Formula, Case, Method, Remark, ¹⁷O QCC (C_Q) [MHz]
amorphous InGaZnO4 (cooled at 270 K/ps), "O atom (bonded to 1 In, 1 Ga and 2 Zn; 3.98 Å from the defect) at interstitial H (charge -1; as a hydroxyl; nearest metals Ga at 2.6 Å, Zn at 2.6 Å, Ga at 2.7 Å, Zn at 2.7 Å and In at 3.0 Å)", LAK on r²SCAN geometries, "such values missed their lab check; a learned potential made the glass; it may ionize in a larger cell; metals trap two of the electrons, and in HSE06 such forms are almost never as stable as charge +1; includes a lasting rearrangement of the glass", -3.00